BLYP run on MoSSe, 2D sheet finished: valence band maximum below the vacuum level = 5.4 eV
PBE0@PBE run on orthorhombic AlGa2P3 (space group Cmc21), (100) surface plane, 17.5-Å-thick slab finished: valence band maximum below the vacuum level = 6.2 eV
WC run on LuSc2N3 (space group P-3m1), (10-10) surface, 11.2 Å film finished: valence band maximum below the vacuum level = 3.6 eV
PBE run on fcc LaH3, (110) surface plane, 11.8-Å-thick slab finished: valence band maximum below the vacuum level = 2.7 eV
PBEsol run on SnGe5S3Se3, 2D sheet (remark: doubtful) finished: valence band maximum below the vacuum level = 4.5 eV
BLYP run on tetragonal Sc2GaN3 (space group I4/mmm), (001) surface plane, 6.6-Å-thick slab finished: valence band maximum below the vacuum level = 3.2 eV
PBEsol run on orthorhombic Si2CGe (space group Pmn21), (100) surface plane, 10.1-Å-thick slab finished: valence band maximum below the vacuum level = 4.8 eV
HSE06@PBE run on monoclinic CSi2N4 (space group P21/m), (010) surface plane, 5.5-Å-thick slab finished: valence band maximum below the vacuum level = 6.9 eV
optB88-vdW run on WMoSe2Te2 (space group Pm), sheet, 1 layer finished: valence band maximum below the vacuum level = 5.1 eV
PBE+rVV10L run on NaCl, (110) film, about 8 Å thick, with K for the outermost Na finished: valence band maximum below the vacuum level = 5.6 eV
LDA run on Ga6PAs5 (space group Cm), (010) surface, 12.1 Å film finished: valence band maximum below the vacuum level = 5.0 eV
PBEsol run on orthorhombic LaAsTe (space group Pnma), (010) surface plane, 4.1-Å-thick slab finished: valence band maximum below the vacuum level = 4.9 eV
PBEsol run on Ge (space group P43212), (001) surface, 5.3 Å film, hydrogen-capped finished: valence band maximum below the vacuum level = 5.2 eV
PBE run on monoclinic AlGaO3 (space group C2/m), (100) surface, 5.9 Å film finished: valence band maximum below the vacuum level = 7.2 eV
PBE run on NbP (space group I41md), (110) surface, 8.2 Å film finished: valence band maximum below the vacuum level = 3.8 eV
LDA run on α-La2S3, (010) surface plane, 8.2-Å-thick slab finished: valence band maximum below the vacuum level = 5.1 eV